First-principles data

transition-state theory on ωB97M-V//r2SCAN+rVV10 gives the reaction O-H* + GaMe3 → O-GaMe2* + CH4 (first ligand exchange) on hydroxylated monoclinic-phase ZrO<sub>2</sub> (-111), bridging OH site density 4.5 per nm² (cell cross-section 1.33 nm² parallel to the surface) (remark: r2SCAN+rVV10 missed its lab check on barriers) a log10 of the rate of crossing the barrier in s⁻¹ (from the gas at 1 Torr, per free site, 300 °C) of 0.7, a log10 of the rate of crossing the barrier in s⁻¹ (from the gas at 1 Torr, per free site, 400 °C) of 0.5, a log10 of the rate constant of crossing the barrier in s⁻¹ (from the adsorbed state, 100 °C) of -2.0, a log10 of the rate constant of crossing the barrier in s⁻¹ (from the adsorbed state, 200 °C) of 1.1, a log10 of the rate constant of crossing the barrier in s⁻¹ (from the adsorbed state, 300 °C) of 3.1 and a log10 of the rate constant of crossing the barrier in s⁻¹ (from the adsorbed state, 400 °C) of 4.5.